DFT results

Calculations on the etch step (*Si)GeH3 → *SiH + GeH2(g) (GeH2 leaving) on Si(111) with one H on each top Si atom (surface unit cell of 1.15 nm²) with RPBE//r2SCAN+rVV10 (remark: r2SCAN+rVV10 missed its lab check on barriers; a lower path may exist; the products lie above the transition state; the saddle covers only part of the step) yield a ΔE‡ of 1.41 eV and an overall barrier height with desorption, max(E<sub>j</sub> − E<sub>i</sub>) for state j after state i of 1.63 eV.
With ωB97M-V//r2SCAN+rVV10, we obtain for the reaction PH2(tBu) → C4H10P* + H* (by P-H scission, with the H going to the surface's O, opening one of the surface's Si-O bonds; PH2(tBu) = (tert-butyl)phosphine) on amorphous SiO<sub>2</sub> with 4.1 OH/nm² (1.45 nm² surface unit cell) (remark: r2SCAN+rVV10 missed its lab check on barriers; a lower path may exist; one patch of a glass that a learned potential made; the slab has a lower form) an activation energy E<sub>a</sub> referenced to the adsorbed state of 2.70 eV and a transition-state energy referenced to the reactants at infinite separation of 1.86 eV.